| Crystal | Case | Method | Remark | Energy of the transition state less that on the clean surface, both relative to the gas [eV] |
|---|---|---|---|---|
| reaction Ru(chd)(CO)3* → Ru(CO)3* + chd* on Ru(10-15) precovered with 11.8 H per nm² | 1.69 nm² cell, chd: 1,3-cyclohexadiene | r2SCAN+rVV10//rev-vdW-DF2 | the same calculation in rev-vdW-DF2 missed its lab check on clean surfaces' barriers; the clean surface was searched harder than the layer; DFT didn't follow the whole path; it binds differently on the clean surface; the clean surface's value is doubtful | 2.32 |
| Mo(CH$_2$CHCHCH$_2$)(CH$_2$CHCCH$_2$)* dissociation into Mo(CH$_2$CHCHCH$_2$)* and CH$_2$CHCCH$_2$* on O-precovered Mo(110) (8.0 O/nm²) | 1.12 nm² cell | rev-vdW-DF2 | this method missed its lab check on clean surfaces' barriers; the layer rearranges into a higher form than its reference, and a lower one may exist; the clean surface was searched harder than the layer; DFT didn't follow the whole path; it binds differently on the clean surface | 2.66 |
| reaction IrCp(CO)2* → Ir(CO)2* + (Cp)* on Ir(211) precovered with 5.5 H per nm² | 1.82 nm² cell | rev-vdW-DF2 | this method missed its lab check on clean surfaces' barriers; the saddle is mainly another motion than the bond's breaking; the clean surface's value is doubtful | 1.50 |
| reaction Si2Cl6* → 2 SiCl3* on Co/Si-terminated CoSi(100) precovered with 1.9 (Cp) per nm² | 1.56 nm² cell | rev-vdW-DF2 | this method missed its lab check on clean surfaces' barriers; the barrier may be far too high, as the path may not begin at the reactant's lowest pose; the clean surface's value is doubtful; the clean surface's cell may differ in width | 1.01 |
| the reaction HCOOH* → HCOO* + H* on Rh(211) precovered with 1.7 (MeCp) per nm² | 1.78 nm² cell | RPBE//rev-vdW-DF2 | the layer has a lower arrangement that the search missed; the clean surface's cell may differ in width | -0.22 |
| Co(CO)$_3$(NO)* → Co(CO)$_2$(NO)* + CO* step on Si-terminated CoSi$_2$(111) already holding 5.4 CH$_3$* per nm² | 1.12 nm² cell | rev-vdW-DF2 | this method missed its lab check on clean surfaces' barriers; the surface itself rearranges; it binds differently on the clean surface; the clean surface's value is doubtful | -0.46 |
| WOF$_4$* → WOF$_3$* + F* over Si-terminated tetragonal WSi$_2$(112) in the presence of 3.2 N(CH$_3$)$_2$ per nm² | 1.24 nm² cell | rev-vdW-DF2 | this method missed its lab check on clean surfaces' barriers; DFT didn't follow the whole path; the clean surface's value is doubtful | 0.36 |
| reaction Pt(CH3)3(Cp)* → Pt(cyclo[CCHCHCHCH])(CH3)3* + H* on Si-terminated PtSi(011) (axes b < a < c) precovered with 3.8 CH3 per nm² | 1.58 nm² cell | rev-vdW-DF2 | this method missed its lab check on clean surfaces' barriers; it binds differently on the clean surface | -0.29 |